{"compound": "Br2HfI4Na2", "space_group": "C2/m", "method": "HSE", "lowest optical phonon frequency at Γ (imaginary shown as negative) [cm^-1]": 21.36}
{"compound": "alpha-AgGaO2", "space_group": "R-3m", "system": "+1% uniaxial strain along [11-20]", "method": "HSE", "lowest optical phonon frequency at Γ (imaginary shown as negative) [cm^-1]": 81.61}
{"compound": "CdSe2Te2Zn3", "space_group": "R3m", "method": "GGA-PBEsol", "lowest optical phonon frequency at Γ (imaginary shown as negative) [cm^-1]": 27.31}
{"compound": "Ti2ZrS4Se2", "space_group": "P3m1", "system": "on the lattice of Hf2ZrS4Se2", "method": "r2SCAN+D3(BJ)", "lowest optical phonon frequency at Γ (imaginary shown as negative) [cm^-1]": -59.69}
{"compound": "CaClI3Rb2", "space_group": "Immm", "method": "DFT-LDA", "lowest optical phonon frequency at Γ (imaginary shown as negative) [cm^-1]": -34.82}
{"compound": "MoS2Se6W3", "space_group": "P3m1", "system": "+0.75% equibiaxial strain in (0001)", "method": "GFN1-xTB (tight binding)", "remark": "doubtful: it relaxed to a cell whose proportions differ from the given one's by over 8%", "lowest optical phonon frequency at Γ (imaginary shown as negative) [cm^-1]": 15.04}
{"compound": "Hf5Al", "space_group": "Cmmm", "method": "r²SCAN", "lowest optical phonon frequency at Γ (imaginary shown as negative) [cm^-1]": 88.59}
{"compound": "AlGa2In2N5", "space_group": "R-3m", "system": "using the Sc2In2AlN5 cell parameters", "method": "r²SCAN", "lowest optical phonon frequency at Γ (imaginary shown as negative) [cm^-1]": -115.5}
{"compound": "P3Y2Zr", "space_group": "I4/mmm", "system": "(001) plane strained biaxially by +1%, remaining dimensions unchanged", "method": "GGA-PBEsol", "lowest optical phonon frequency at Γ (imaginary shown as negative) [cm^-1]": 103.2}
{"compound": "VNi", "space_group": "P4/mmm", "method": "optB86b-vdW", "lowest optical phonon frequency at Γ (imaginary shown as negative) [cm^-1]": 199.7}
{"compound": "IrMo2Pd5", "space_group": "Amm2", "system": "sheared by +1.12% between the [100] and [001] axes", "method": "r²SCAN", "lowest optical phonon frequency at Γ (imaginary shown as negative) [cm^-1]": 69.48}
{"compound": "L12 Pt3Ga", "space_group": "Pm-3m", "method": "HISS", "lowest optical phonon frequency at Γ (imaginary shown as negative) [cm^-1]": 108.2}
{"compound": "Al2GaN6Y3", "space_group": "P3m1", "method": "r²SCAN", "lowest optical phonon frequency at Γ (imaginary shown as negative) [cm^-1]": 40.56}
{"compound": "Pb3SeSnTe3", "space_group": "P4/mmm", "system": "+2% equibiaxial strain in (001)", "method": "PET-OMat-S (machine-learned potential)", "lowest optical phonon frequency at Γ (imaginary shown as negative) [cm^-1]": -58.94}
{"compound": "Ta2O5", "space_group": "Pmmn", "system": "-3% uniaxial strain along [010]", "method": "GGA-PBEsol", "lowest optical phonon frequency at Γ (imaginary shown as negative) [cm^-1]": 22.05, "average lattice thermal conductivity at 300 K [W m⁻¹ K⁻¹]": 8.845, "lattice thermal conductivity (κxx + κyy + κzz)/3 at 300 K with one isotope per element [W m⁻¹ K⁻¹]": 8.850, "experimental value": "Ta2O5 (phase not stated): thermal conductivity 0.2 W/(m K) (thin film coating, photothermal displacement)"}
{"compound": "LaZnSi", "space_group": "P-6m2", "system": "+2% biaxial strain in the (0001) plane", "method": "r²SCAN", "lowest optical phonon frequency at Γ (imaginary shown as negative) [cm^-1]": 107.9}